formula, space group, theory, result
Bi2NiO6Zr, "P21/c, #14", r2SCAN+U, average Bader volume of Bi 17.0 Å^3; average Bader volume of Ni 9.1 Å^3; average Bader volume of Zr 9.9 Å^3; average Bader volume of O 12.7 Å^3
LiPb2SbSe4, "Imma, #74", r2SCAN+rVV10, average Bader volume of Li 4.1 Å^3; average Bader volume of Pb 25.0 Å^3; average Bader volume of Sb 22.4 Å^3; average Bader volume of Se 32.3 Å^3
Cs2PbZnO4, I-4, DFT-r2SCAN, average Bader volume of Cs 32.1 Å^3; average Bader volume of Pb 18.6 Å^3; average Bader volume of Zn 11.4 Å^3; average Bader volume of O 16.9 Å^3
V2MoRu, Fm-3m, DFT-r2SCAN, average Bader volume of V 9.8 Å^3; average Bader volume of Mo 16.6 Å^3; average Bader volume of Ru 18.8 Å^3
Ir2SrTiZr, "I-4m2, #119", DFT-r2SCAN, average Bader volume of Sr 18.4 Å^3; average Bader volume of Zr 15.2 Å^3; average Bader volume of Ti 11.9 Å^3; average Bader volume of Ir 31.4 Å^3
V12PtAl3, Pmmm, DFT-r2SCAN, average Bader volume of V 12.7 Å^3; average Bader volume of Pt 22.3 Å^3; average Bader volume of Al 14.7 Å^3
C12H14N4O4, "Fdd2, #43", r2SCAN+rVV10, average Bader volume of C 9.6 Å^3; average Bader volume of H 4.2 Å^3; average Bader volume of O 17.4 Å^3; average Bader volume of N 13.7 Å^3
Ca4Zn, "I4/mmm, #139", DFT-r2SCAN, average Bader volume of Ca 31.5 Å^3; average Bader volume of Zn 47.7 Å^3
O24Pd5Sr15, "R32, #155", DFT-r2SCAN, average Bader volume of Sr 16.4 Å^3; average Bader volume of Pd 12.1 Å^3; average Bader volume of O 13.9 Å^3
AlCu3, "Pmmm, #47", DFT-r2SCAN, average Bader volume of Cu 13.6 Å^3; average Bader volume of Al 7.6 Å^3
GaNi2Rh, "I-4m2, #119", DFT-r2SCAN, average Bader volume of Ni 11.0 Å^3; average Bader volume of Rh 15.5 Å^3; average Bader volume of Ga 11.0 Å^3
CmH2I, "R-3m, #166", r2SCAN+rVV10, ⟨V_Bader⟩(Cm) 18.8 Å^3; average Bader volume of H 7.9 Å^3; average Bader volume of I 39.7 Å^3
C4H14Br2N2O, "C2/c, #15", r2SCAN+rVV10, average Bader volume of C 8.0 Å^3; average Bader volume of H 4.4 Å^3; average Bader volume of O 20.1 Å^3; average Bader volume of N 9.8 Å^3; average Bader volume of Br 39.8 Å^3
C14H10N4O4, "P-1, #2", r2SCAN+rVV10, average Bader volume of C 9.2 Å^3; average Bader volume of H 4.8 Å^3; average Bader volume of O 17.0 Å^3; average Bader volume of N 18.0 Å^3
Mg3HgS4, P-43m, DFT-r2SCAN, average Bader volume of Mg 6.4 Å^3; average Bader volume of Hg 25.3 Å^3; average Bader volume of S 35.8 Å^3
C16H16HgN2O8S2, "P-1, #2", r2SCAN+rVV10, average Bader volume of N 5.9 Å^3; average Bader volume of H 5.7 Å^3; average Bader volume of Hg 19.9 Å^3; average Bader volume of C 10.2 Å^3; average Bader volume of O 16.1 Å^3; average Bader volume of S 19.1 Å^3